Calculated properties

formula & system & method & reacting C-H distance at the transition state [Å] & reacting H-Ru distance at the transition state [Å] & reacting C-Ru distance at the transition state [Å] \\
\hline
bare Ru(0001) & reaction Ru(EtCp)(dmpd) → C14H19Ru* + H* (by C-H scission; Ru(EtCp)(dmpd) = (2,4-dimethylpentadienyl)(ethylcyclopentadienyl)ruthenium) at a full inhibitor layer of butanal (bound by butanal → C4H7O* + ½ H2; 3.8 per nm²), less one molecule per cell,, 1.57 nm² cell & r2SCAN+rVV10 & 1.61 & 1.67 & 2.33 \\